We ran r2SCAN+rVV10 with HSE06 band edges on the tetragonal In(101)/tetragonal SnF<sub>4</sub>(001) interface (remark: this method failed a lab check: a barrier's change between two metals on one substrate) and found that its Φ<sub>Bn</sub> is 0.0416 eV and its Φ<sub>Bp</sub> is 5.50 eV.
When Fm-3m Cu(111) on R-3c GaF3(0001), fit 3 is calculated with r2SCAN+rVV10 with HSE06 band edges (remark: this method failed a lab check: a barrier's change between two metals on one substrate), the Φ<sub>Bn</sub> is 2.13 eV and the Φ<sub>Bp</sub> is 5.63 eV.
When the cubic YP(100)/cubic In<sub>2</sub>O<sub>3</sub>(110) interface is calculated with r2SCAN+rVV10 with HSE06 band edges (remark: this method failed a lab check: a barrier's change between two metals on one substrate), the Φ<sub>Bn</sub> is -0.251 eV and the Φ<sub>Bp</sub> is 2.85 eV.
We ran r2SCAN+rVV10 with HSE06 band edges on the hexagonal MnAs(10-10)/cubic GaP(100) interface, lattice match 2 (remark: this method failed a lab check: a barrier's change between two metals on one substrate) and found that its Φ<sub>Bn</sub> is 1.50 eV and its Φ<sub>Bp</sub> is 0.708 eV.